Simulation summary

Calculations on the reaction Ru(dmpd)2* → Ru(CH3C(CH)CHC(CH2)CH3)(dmpd)* + H* on Ru(0001) precovered with 0.6 dmpd per nm² (1.59 nm² cell, dmpd: 2,4-dimethylpentadienyl) with RPBE//rev-vdW-DF2 (remark: any barrier to entering the layer is left out) yield an energy of the activated complex relative to the reactant in the gas phase of 1.73 eV.
Calculations on a carbon dangling bond (three silicon neighbors) with added fluorine near the interface between Al<sub>2</sub>O<sub>3</sub> and the (0001) face of 4H-SiC (in the 4H-SiC, 1.0 Å away from interface 2 with Al<sub>2</sub>O<sub>3</sub>, C face (000-1)) with HISS (remark: one site in one model; the site was built around H, so may be tight; a lower structure may be missing; involves a charge that breaks a bond of the interface's own; not checked against measurements) yield a binding energy with respect to free atomic fluorine for a mid-gap Fermi level in 4H-SiC (positive means favourable) of 5.09 eV.
With r2SCAN+rVV10, we obtain for the reaction O-H* + InMe3 → O-InMe2* + CH4 (first ligand exchange) on amorphous HfO2 with 6.7 OH per nm² (1.19 nm² cell) (remark: one patch of a glass that a learned potential made) a zero-point correction to the barrier height measured from the adsorbed reactants of -0.11 eV, a zero-point correction to E<sub>TS</sub> − E(separated reactants) of -0.07 eV, a zero-point correction to the adsorption energy of the unreacted molecule of 0.04 eV and a change in zero-point energy from isolated reactants to isolated products of 0.02 eV.
With r2SCAN, we obtain for GaSb (F-43m) (in tension along [100], other stresses relaxed) a Young's modulus E in the linear elastic regime of 64 GPa.
With rev-vdW-DF2, we obtain for the band of the O-H stretch of OH bonded to Ga (2 modes per cell) at the reacting site after the step O-H* + MoO2Cl2 → O-MoO2Cl* + HCl on GaAs(110) with OH and H coadsorbed one per site on all first-layer Ga and As atoms respectively (1.4 nm² surface cell) (remark: the product may have lower forms) an intensity-weighted centroid of the harmonic frequencies of 3653 cm⁻¹.
With RPBE//rev-vdW-DF2, we obtain for Co(CH2CHCH2)(CO)3 adsorbed on Si-terminated CoSi2(111) precovered with 16.1 Si per nm² (1.49 nm² cell) (remark: the same calculation in rev-vdW-DF2 missed its lab check on clean surfaces) an adsorption energy ΔE<sub>ads</sub> (exothermic negative) of -0.05 eV.
Calculations on Fe hopping between interstitial positions in molybdenum phosphide (P-6m2, No. 187) with PBEsol on r2SCAN geometries (remark: not checked against measurements) yield a diffusion barrier along [001] of 1.69 eV, a migration energy for three-dimensional diffusion of 3.09 eV and a solution energy at the highest saddle point, relative to bulk Fe of 4.66 eV.
Calculations on a Ga atom (bonded to 4 O; 3.25 Å from the defect) at an O vacancy (charge +2; the missing O was bonded to 2 Ga and 1 Zn; nearest metals Zn at 2.2 Å, Ga at 2.7 Å, Ga at 3.3 Å, Ga at 3.5 Å and Zn at 3.5 Å) in Ga-Zn-O in the amorphous phase (Ga:Zn at. ratio 2:1) with LAK on r2SCAN geometries (remark: such values missed their lab check; a learned potential made the glass) yield a ⁷¹Ga quadrupole coupling C_Q (eQV_zz/h) of 18.0 MHz.
With LAK on r2SCAN geometries, we obtain for a metal with a share of the trapped electrons at an O vacancy holding one H (charge -1; with two electrons trapped on metals) in amorphous InGaZnO<sub>4</sub> (a-InGaZnO<sub>4</sub>) (remark: such values missed their lab check; a learned potential made the glass; some sites may ionize in a larger cell; some sites aren't minima in HSE06; some sites include a lasting rearrangement of the glass; most sites are probably less stable than at charge +1) a site-averaged magnitude of the ⁷¹Ga NMR quadrupolar coupling C_Q (36 such Ga sites) of 22.0 MHz, a smallest magnitude of the ⁷¹Ga quadrupole coupling constant C_Q over 36 sites where the metal is Ga of 10.9 MHz, a largest absolute ⁷¹Ga NQCC (C_Q) across 36 sites where that atom is Ga of 41.9 MHz and a 1σ variability of the ⁷¹Ga QCC magnitude (C_Q) among 36 Ga sites of 7.3 MHz.
With r2SCAN+rVV10, we obtain for the etch step (*Si)3CH + HF(g) + HF(g) → (*Si)3CF + HF(g) + H2(g) (HF replacing H, with a second HF as the proton's relay) on 4H-SiC(000-1), with one H on each top C atom (0.98 nm² cell) (remark: on the hexagonally stacked one of this polytype's two terraces) a slab valence band maximum (VBM) including surface states, relative to vacuum, before reaction of -4.09 eV, an energy of the lowest unoccupied state of the initial slab, referenced to vacuum of -1.16 eV, a highest occupied energy level of the slab relative to vacuum after the reaction step and removal of any gaseous product of -4.50 eV and a position of the slab's lowest empty electronic level after the step and loss of any gaseous product (vacuum level set to zero) of -1.63 eV.
With HSE06, we obtain for Be on Ga's site next to Fe on Ga's site in beta-Ga2O3 (C2/m) (charge -1, spin 5/2, on the Ga site with 4 O at a mean 1.84 Å and the Ga site with 6 O at a mean 2.00 Å, about C1 symmetry, nucleus: Be with 4 O at 1.65 to 1.81 Å, part of the defect, 3.17 Å from the atom with the most spin) a p-orbital spin population in the atom's PAW sphere of 0.003 electrons.
With r2SCAN, we obtain for an O atom (bonded to 4 Zn; 3.10 Å from the defect) at an O vacancy (charge 0; the missing O was bonded to 4 Zn; nearest metals Zn at 1.6 Å, Zn at 1.7 Å, Zn at 1.8 Å, Zn at 2.5 Å and In at 3.0 Å) in In-Zn-O in the amorphous phase (In:Zn at. ratio 1:5) (remark: not checked against measurements; a learned potential made the glass; it may ionize in a larger cell; with the core hole its sign may differ) a ΔE<sub>B</sub>(O 1s, initial state) with respect to the pristine-film O average of 0.22 eV and an initial-state ΔBE(O 1s) vs. the same atom without the defect of -0.06 eV.
With G0W0@ωB97X-D3(BJ)//ωB97X-D3(BJ), we obtain for gaseous InMe2(SiMe3) (name: dimethyl(trimethylsilyl)indium) (remark: not checked against measurements) an electron binding energy of occupied level 2, numbered downward from the highest with degenerate levels taken together of 9.0 eV, an electron binding energy of occupied level 3, numbered downward from the highest with degenerate levels taken together of 10.8 eV, an electron binding energy of occupied level 4, numbered downward from the highest with degenerate levels taken together of 12.4 eV, an electron binding energy of occupied level 5, numbered downward from the highest with degenerate levels taken together of 13.4 eV, an electron binding energy of occupied level 6, numbered downward from the highest with degenerate levels taken together of 13.8 eV and an electron binding energy of occupied level 7, numbered downward from the highest with degenerate levels taken together of 14.3 eV.
With LDA, we obtain for Y-doped polar orthorhombic HfO<sub>2</sub> (Pca2₁) with Y on 6.25% of cation sites and charge-compensating vacancies on 1.56% of O sites (biaxially strained (+1%) (111) film, single Hf<sub>30</sub>Y<sub>2</sub>O<sub>63</sub> SQS, coherent polarization reversal through the tetragonal structure) (remark: not checked against measurements; the tetragonal structure is distorted) a ferroelectric switching barrier of 54.8 meV per formula unit, an end-point energy difference of the switching path (final minus initial) at fixed dopant arrangement of 14.5 meV per formula unit and a P<sub>s</sub> = ΔP/2 along the c axis of 49.7 μC/cm².
Calculations on CH<sub>3</sub>C(C)CH(ads) → CH<sub>3</sub>CCH(ads) + C(ads) on mixed-terminated (Al/Ru) RuAl(110) with harmonic transition-state theory on optB88-vdW//rev-vdW-DF2 (remark: the same calculation in rev-vdW-DF2 missed its lab check on barriers) yield a 200 °C forward rate constant, log10(k/s⁻¹) of 4.1, a 300 °C forward rate constant, log10(k/s⁻¹) of 5.7, a 400 °C forward rate constant, log10(k/s⁻¹) of 6.8 and a log10 of the reverse rate constant in s⁻¹ at 300 °C, per site at unit coverages of -0.1.
Calculations on an O atom (bonded to 1 Ga and 2 Zn; 3.47 Å from the defect) at an O vacancy with one H 4.0 Å away (charge -1; as H on metal; the missing O was bonded to 2 Ga and 2 Zn; the metals nearest to the vacant site are Ga at 1.3 Å, Zn at 1.8 Å, Zn at 2.0 Å, Zn at 3.1 Å and Ga at 3.6 Å) in amorphous InGaZnO_x (In/Ga/Zn molar ratio 1/3/6) with r2SCAN (remark: not checked against measurements; a learned potential made the glass; metals trap two of the electrons, and in HSE06 such forms are almost never as stable as charge +1; includes a lasting rearrangement of the glass; without the cell's charged background, about 0.2 eV higher per unit of positive charge; with the core hole its sign may differ) yield a ΔE<sub>B</sub>(O 1s, initial state) with respect to the pristine-film O average of -0.84 eV and an initial-state ΔBE(O 1s) vs. the same atom without the defect of -0.58 eV.
With HSE06 on r2SCAN geometries, we obtain for BP (F-43m) with C on 1.56% of the B sites (6.7×10²⁰ cm⁻³) (periodic array of neutral dopants, at the undoped r2SCAN lattice, no spin-orbit coupling) (remark: this method missed its lab check; the mass is rough, as the band is strongly mixed) an optical effective mass of the conduction electrons of 0.364 m_e and a bare plasma frequency ω<sub>p</sub> of 1.59 eV.
With r2SCAN on HSE06 geometries, we obtain for the P–F complex (P<sub>N</sub>–F<sub>N</sub>) in wurtzite gallium nitride (charge +1, spin 1/2, about C1 symmetry, nucleus: Ga with 4 N at 1.94 to 1.95 Å, 3.14 Å from the atom with the most spin) (remark: this charge is never the stable one; the isotropic part lacks core polarization; in a test radical the isotropic part was over 25% off the all-electron value) a Fermi contact term for ⁶⁹Ga of 54.7 MHz and an anisotropic part (A∥ − a<sub>iso</sub>)/2 of the ⁶⁹Ga hyperfine interaction of 3.36 MHz.
Calculations on an O atom (bonded to 1 Ga and 2 Zn; 3.17 Å from the defect) at an O vacancy (charge +2; the missing O was bonded to 2 In, 1 Ga and 1 Zn; nearest metals In at 2.3 Å, Zn at 2.5 Å, Ga at 2.8 Å, In at 2.8 Å and Ga at 3.0 Å) in amorphous InGaZnO_x (In/Ga/Zn molar ratio 1/1/2) with HSE06 on r2SCAN geometries (remark: such values missed their lab check; a learned potential made the glass; the sign means little, as η is near 1) yield a nuclear quadrupole coupling constant C_Q of ¹⁷O of -5.10 MHz.
With r2SCAN, we obtain for Pb-site Ce in tetragonal lead titanate (P4mm, No. 99) a nearest-neighbour Ce–O distance, charge state +2 of 2.30 Å, a Δr(Ce) from the lattice site, q = +2 of 0.18 Å, a nearest-neighbour Ce–O distance, charge state +1 of 2.45 Å and a Δr(Ce) from the lattice site, q = +1 of 0.03 Å.
With r2SCAN+rVV10, we obtain for a neutral Te atom on As's site in adsorbate-free GaAs(110) (1.35 nm² supercell) (remark: this method missed its lab check; may include the trapping of the dopant's carrier) a surface segregation energy from the 6th atomic layer, negative if favorable of -1.11 eV, an E<sub>seg</sub>(6→2), negative = favourable of -0.42 eV, a ΔE<sub>seg</sub> from layer 6 to layer 3, negative when the atom prefers layer 3 of -0.36 eV and a segregation energy from layer 6 to layer 4, negative if favorable of -0.20 eV.
With HSE06 on r2SCAN geometries, we obtain for an In atom (bonded to 6 O at 2.13 to 2.43 Å) in In-Ga-O in the amorphous phase (In:Ga at. ratio 2:1) (non-defective cell, melt-quench realization 8) (remark: such values missed their lab check, which had only other elements; a learned potential made the glass) a ¹¹⁵In nuclear quadrupole coupling constant (C_Q) of 259 MHz.
Calculations on an excess Hf atom in non-crystalline Ru<sub>80</sub>P<sub>20</sub> (initial guess: largest voids, structure relaxed, mean across sites) with PBEsol on r2SCAN geometries (remark: not checked against measurements; a learned potential made the glass; other atoms move most in some hops) yield a solution energy at the easiest hop's saddle against bulk Hf of 1.21 eV.
With r2SCAN on HSE06 geometries, we obtain for the Ta–Cl complex (Ta<sub>Zr</sub>–Cl<sub>O</sub>) in monoclinic zirconia (charge +1, spin 1/2, on the O site with 3 Zr at a mean 2.09 Å, about C1 symmetry, nucleus: Cl with 1 Ta at 2.37 Å, 2 Zr at 2.45 to 2.61 Å and 3 O at 2.63 to 2.71 Å, part of the defect, 2.37 Å from the atom with the most spin) (remark: the isotropic part lacks core polarization; in a test radical the isotropic part was over 25% off the all-electron value) a ³⁵Cl isotropic HFCC of -3.46 MHz and an axial part b of the chlorine-35 hyperfine interaction (where A∥ = a + 2b) of 1.18 MHz.
With r2SCAN on HSE06 geometries, we obtain for the Na–B complex (Na<sub>i</sub>–B<sub>Si</sub>) in quartz (silica) (P3<sub>2</sub>21, No. 154) (charge +1, spin 1/2, about C1 symmetry, nucleus: Si with 4 O at 1.61 to 1.62 Å, 3.82 Å from the atom with the most spin) (remark: not fully relaxed; the isotropic part lacks core polarization) a ²⁹Si isotropic hyperfine coupling constant of 3.25 MHz and an A<sub>dip</sub>(²⁹Si) (A∥ = A<sub>iso</sub> + 2A_dip) of -0.50 MHz.
Calculations on the ligand transfer F* + SiCl(CH3)3 → Cl* + SiF(CH3)3, which hands Cl to a top Li atom (originally bonded to 5 F) on (100) surface of LiF (1.18 nm² supercell) with RPBE//r2SCAN+rVV10 (remark: r2SCAN+rVV10 missed its lab check on barriers; the product has a lower form) yield an overall barrier including desorption (largest rise from any state to a later one) of 1.85 eV.
With LAK on r2SCAN geometries, we obtain for an In atom (bonded to 6 O; 2.96 Å from the defect) at interstitial H (charge +1; as a hydroxyl; nearest metals Zn at 2.4 Å, In at 2.6 Å, In at 2.8 Å, In at 2.9 Å and In at 3.0 Å) in In-Zn-O in the amorphous phase (In:Zn at. ratio 2:1) (remark: such values missed their lab check, which had only other elements; a learned potential made the glass; the structure isn't a minimum in HSE06) a ¹¹⁵In nuclear quadrupole coupling constant (C_Q) of -215 MHz.
Calculations on the gas-phase ligand-exchange reaction BBr<sub>3</sub> + SiH<sub>2</sub>I<sub>2</sub> → BBr<sub>2</sub>I + SiH<sub>2</sub>BrI with ωB97X-D3(BJ) yield a B-I distance (new bond, first product) of 2.10 Å, a MBO(B–I) for the new bond in the first product of 1.35, a Hirshfeld partial charge on the B atom of the first product of 0.06 e, a length of the newly formed Si–Br bond in the second product of 2.20 Å, a Mayer's bond order for the new silicon-bromine bond in the second-listed product of 1.17 and a Si Hirshfeld charge (product 2) of 0.27 e.
Calculations on the aqueous cleavage of the Si-H bond of Si-H on the dimer of a nine-atom cage cut from Si(100) and capped with H (a cluster model of silicon) by F⁻ with NH4⁺ (3 further explicit waters, etchant at 1 mol/L, its parts already together, an alternative to the lowest path found, direct path with no adduct) with ωB97M-V/C-PCM//B3LYP-D4 (remark: this method missed its lab check) yield a Δ‡G at 25 °C (greatest increase from the reactants or any preceding local minimum) of 132.9 kJ/mol.
With transition-state theory on r2SCAN+rVV10, we obtain for the reaction Si-O + HF → Si-F + H-O of one molecule with one Si-O bond in non-crystalline La<sub>2</sub>Si<sub>2</sub>O<sub>7</sub> (attack at the Si of one SiO4 unit, 1.66 Å bond taken as typical, leaving O shared by 2 Si with a bridging angle of 118°) (remark: not checked against measurements; a learned potential made the glass; other bonds change too; the search is unsure in glasses with a metal; the highest of 2 saddles; includes the molecule's move from another atom, where it may react more easily; rough, as the saddle's unstable mode wasn't resolved; the attacked bond doesn't fully break; no tunnelling or back reaction) a log10 rate coefficient (s⁻¹, molecule already at the bond, 400 °C) of 8.7 and a log10 rate coefficient (s⁻¹, molecule already at the bond, 900 °C) of 10.5.
With PBEsol, we obtain for the band of the Pt-C stretch of CH3 bonded to two Mo and Pt (mixed with the Pt-C stretch of CH3 bonded to Pt; one mode per cell) at the reacting site after the step Pt(MeCp)Me3 → Pt(MeCp)Me2* + Me* on clean Mo(110) (1.1 nm² surface cell) (remark: other bonds also changed, which the equation doesn't show; the product may have lower forms) an avg. bond length (stretching bonds) of 2.088 Å.
With ωB97M(2) with measured sublimation enthalpies, we obtain for W(CH<sub>3</sub>)<sub>6</sub>(g) + 3 HCHO(g) → W(s) + 3 CO(g) + 6 CH<sub>4</sub>(g) (remark: the same calculation in ωB97M-V missed its lab check) a ΔH<sub>rxn</sub>(298 K) of -7.15 eV.